Calculated properties

Within optB88-vdW, CrTa$_4$NbB$_6$ in P2/m is found to have a density of states within about 0.4 eV of the Fermi level of 0.308 states/eV per atom.
MgCdRh$_8$Zn$_4$Si$_2$ in I4/mmm ([001]–[100] shear strain: +4.5%) was studied in mTASK, where its density of states within about 0.4 eV of the Fermi level equals 0.288 states/eV per atom.
Within vdW-DF2, HfZrGa2 in I-4m2 is found to have a density of states within about 0.4 eV of the Fermi level of 0.620 states/eV per atom.
Yb$_3$Ag$_2$HgGe$_3$ in Ima2 was studied in MS-PBEl, where its density of states within about 0.4 eV of the Fermi level equals 0.479 states/eV per atom.
Mg4Sc6HfZr in I4/mmm (-1% biaxial strain in the (001) plane) was studied in GGA-PBEsol, where its density of states within about 0.4 eV of the Fermi level equals 1.125 states/eV per atom, its energy relative to the unstrained cell equals 1.026 meV/atom and its mean in-plane stress, positive in tension equals -0.698 GPa.
Ti2NbAl9 in C2/m (+3% biaxial strain in the (001) plane, other dimensions held) was studied in GGA-PBEsol, where its density of states within about 0.4 eV of the Fermi level equals 0.371 states/eV per atom, its energy relative to the unstrained cell equals 22.99 meV/atom and its mean in-plane stress, positive in tension equals 7.533 GPa.
TiMo$_2$TaS$_8$ in P$\bar{6}$m2 was studied in TASK, where its density of states within about 0.4 eV of the Fermi level equals 0.279 states/eV per atom.
Within HSE, PbSi5Se8 in C2/m is found to have a density of states within about 0.4 eV of the Fermi level of 0.227 states/eV per atom.
Within GGA-PBEsol, Lu6TaO12 in R-3 (-3% biaxial strain in the (0001) plane) is found to have a density of states within about 0.4 eV of the Fermi level of 0.424 states/eV per atom, an energy relative to the unstrained cell of 26.59 meV/atom and a mean in-plane stress, positive in tension of -11.39 GPa.
tungsten mononitride (WN) in P6$_3$mc was studied in GGA-PBEsol, where its density of states within about 0.4 eV of the Fermi level equals 0.395 states/eV per atom.
SnW2S8 in P-3m1 was studied in r2SCAN+rVV10, where its density of states within about 0.4 eV of the Fermi level equals 0.404 states/eV per atom.
W3GaC2 in P63/mmc (-1.6% biaxial strain in the (0001) plane) was studied in HSE, where its density of states within about 0.4 eV of the Fermi level equals 0.492 states/eV per atom.
Within r²SCAN, Zr$_2$Nb$_2$Ta$_4$SiGe$_3$ in I4mm (+1.6% axial strain in the [001] direction) is found to have a density of states within about 0.4 eV of the Fermi level of 0.391 states/eV per atom, an energy relative to the unstrained cell of 4.352 meV/atom and a uniaxial stress, positive in tension of 4.963 GPa.
RuRh$_2$In$_3$ in I4/mmm (biaxial ε$_∥$ = +2.25%, (001) plane) was studied in DFT-LDA, where its density of states within about 0.4 eV of the Fermi level equals 0.394 states/eV per atom.
Mn6Fe3Co2Ni in Cm (+1.5% biaxial strain in the (001) plane) was studied in GGA-PBEsol, where its density of states within about 0.4 eV of the Fermi level equals 1.360 states/eV per atom, its energy relative to the unstrained cell equals 7.639 meV/atom and its mean in-plane stress, positive in tension equals 7.820 GPa.
CoPt3 in C2/m (spins parallel) was studied in r²SCAN, where its density of states within about 0.4 eV of the Fermi level equals 0.908 states/eV per atom, its spin polarisation near the Fermi level equals -34.04 % and its largest spin moment on one atom equals 2.238 μB. In the lab, CoPt3 (L1_2 ordered, Pm-3m) shows an ordered moment of 1.64 μB (for Co, bulk, chemically ordered, polarized neutron scattering).
TiNb$_{11}$ in Immm (under 2 GPa pressure) was studied in GGA-PBEsol, where its density of states within about 0.4 eV of the Fermi level equals 1.416 states/eV per atom.
Mg$_5$Co$_6$Al in Immm was studied in GGA-PBEsol, where its density of states within about 0.4 eV of the Fermi level equals 1.186 states/eV per atom, its spin polarisation near the Fermi level equals -51.44 %, its shear modulus (Hill average) equals 52.13 GPa, its Young's modulus (Hill average) equals 132.9 GPa, its largest spin moment on one atom equals 1.018 μB and its Poisson's ratio (Hill average) equals 0.275.
Within r²SCAN, Au$_3$Ag$_4$Zn$_2$In$_3$ in P3m1 is found to have a density of states within about 0.4 eV of the Fermi level of 0.263 states/eV per atom.
Within GFN1-xTB (tight binding), Pt$_3$NiSe$_8$ in R$\bar{3}$m is found to have a density of states within about 0.4 eV of the Fermi level of 0.553 states/eV per atom.
Within DFT-LDA, Sc$_2$Co$_3$Al in P6$_3$/mmc is found to have a density of states within about 0.4 eV of the Fermi level of 1.192 states/eV per atom.
C18H12CuS12 in P-1 (+1.5% biaxial strain in the (010) plane) was studied in PBEsol+D3(BJ), where its density of states within about 0.4 eV of the Fermi level equals 0.139 states/eV per atom.
Cu$_3$Te$_6$BrCl$_2$ in P1 (in the Au$_3$Te$_6$BrCl$_2$ lattice) was studied in HSE, where its density of states within about 0.4 eV of the Fermi level equals 0.205 states/eV per atom.
Within vdW-DF-cx, IrWO$_4$ in I4$_1$md is found to have a density of states within about 0.4 eV of the Fermi level of 0.471 states/eV per atom.
NpGe$_3$ in P4/mmm was studied in PBEsol+SOC, where its density of states within about 0.4 eV of the Fermi level equals 1.169 states/eV per atom, its largest spin moment on one atom equals 2.347 μB and its largest orbital moment on one atom, in size equals 1.949 μB.
Within GAM, MnCo$_4$Te$_6$ in R$\bar{3}$ (biaxial ε$_∥$ = -3%, (0001) plane) (remark: not the ground state) is found to have a density of states within about 0.4 eV of the Fermi level of 0.760 states/eV per atom, a spin polarisation near the Fermi level of -5.50 % and a largest spin moment on one atom of 3.327 μB.
Within MS-B86bl, Ga$_3$B$_4$N$_4$P$_3$ in R3m is found to have a density of states within about 0.4 eV of the Fermi level of 0.095 states/eV per atom.
Within r²SCAN, BaPb$_3$ in R$\bar{3}$m (+1.5% axial strain in the [0001] direction) is found to have a density of states within about 0.4 eV of the Fermi level of 0.474 states/eV per atom and a uniaxial stress, positive in tension of 0.795 GPa.
Ba$_5$Mn$_5$O$_{13}$ in P4/m was studied in r2SCAN+rVV10, where its density of states within about 0.4 eV of the Fermi level equals 0.103 states/eV per atom, its spin polarisation near the Fermi level equals 99.21 % and its largest spin moment on one atom equals 3.349 μB.
TiV2CrN4 in Imma (Imma order with 62% unlike pairs) was studied in r²SCAN (remark: doubtful: the run may have ended in a false, metastable or unconverged electronic or spin state), where its density of states within about 0.4 eV of the Fermi level equals 0.586 states/eV per atom, its spin polarisation near the Fermi level equals 37.14 % and its largest spin moment on one atom equals 2.640 μB.
Within DFT-LDA, MnPt$_9$Au$_2$ in P4/mmm (biaxial ε$_∥$ = +1.5%, (100) plane) is found to have a density of states within about 0.4 eV of the Fermi level of 1.029 states/eV per atom, a spin polarisation near the Fermi level of 9.83 % and a largest spin moment on one atom of 3.466 μB.
MnFe$_5$Ni$_2$ in P4/mmm was studied in GGA-PBEsol, where its density of states within about 0.4 eV of the Fermi level equals 1.403 states/eV per atom, its spin polarisation near the Fermi level equals -21.94 %, its largest spin moment on one atom equals 2.432 μB and its energy relative to the I4/mmm order equals 2.504 meV/atom.